Computed values

DFT (PBE) run on ordered Ta₀.₅Nb₀.₅N (space group Imm2), B incorporated on the N sublattice (BN) (next to 4 Nb and 2 Ta), doped with 5% boron (remark: doubtful) finished: density of states within about 0.4 eV of the Fermi level = 0.222 states/eV per atom